{"compound": "Pd7V5", "space_group": "C2/m, #12", "system": "(110) face, 10.3 Å film", "method": "PET-MAD-S 1.6 (machine-learned potential)", "E_surf [J m⁻²]": 2.29}
{"compound": "gamma′-Ni3Al", "space_group": "Pm-3m", "system": "(311) surface, 5.3 Å film", "method": "DFT (r2SCAN)", "remark": "doubtful", "electron work function [eV]": 4.46}
{"compound": "Cu2Ag7", "space_group": "P-1, #2", "method": "DFT (r2SCAN)", "D(E) averaged from about 0.2 eV below to about 0.2 eV above E_F [states/eV per atom]": 0.245}
{"compound": "AlRhRuSi", "space_group": "F-43m, #216", "system": "neutral vacant aluminum site, 32-atom cell, from the pure elements", "method": "SCAN", "remark": "doubtful: it includes the strain energy of another functional's geometry", "formation energy E_f [eV]": 1.12}